{"compound": "single F atom inserted into amorphous WN", "system": "in one cell, at the highest saddle of the easiest endless path, with nearby atoms W 1.99, W 2.13, W 2.14, N 2.26, N 2.27 Å away, without zero-point energy", "method": "r2SCAN", "remark": "not checked against measurements; a cell of the glass isn't fully settled; for H in metallic glasses such barriers are mostly above the measured ones; a learned potential made the glass", "activation energy of permeation (per atom, from F2 gas) [eV]": -0.19, "activation energy of diffusion [eV]": 2.65}
{"compound": "single H atom inserted into amorphous Ta4N5", "system": "average over simulation cells, zero-point energy not included", "method": "RPBE on rescaled r2SCAN geometries", "remark": "not checked against measurements; for H in metallic glasses such barriers are mostly above the measured ones; a learned potential made the glass", "activation energy of permeation (per atom, from H2 gas) [eV]": 1.53, "activation energy of diffusion [eV]": 1.67}